First-principles data

Formula; Case; Functional; Remark; Log10 of the prefactor of the reaction from the adsorbed state in s⁻¹ (250 °C); Log10 of the rate constant of the reaction from the adsorbed state in s⁻¹ (250 °C)
amorphous SiO2 with 4.1 OH per 100 Å² of surface; reaction MoCl5 → MoCl4* + Cl*, 1.45 nm² cell, gas at 10 Pa; transition-state theory on r²SCAN+rVV10; "this method missed its lab check on sticking probabilities; one patch of a glass that a learned potential made; the slab has a lower form; with estimated vibrations"; 13.2; -15.9
clean W(110) surface; reaction Ru(tmm)(CO)3 → Ru(CO)3* + tmm* (Ru(tmm)(CO)3 = tricarbonyl(trimethylenemethane)ruthenium), 1.13 nm² cell, gas at 10 Pa; transition-state theory on r²SCAN+rVV10; "this method missed its lab check on sticking probabilities; a higher saddle may lie on the way; the adsorbed molecule has a nearly broken bond; with estimated vibrations"; 13.5; 3.3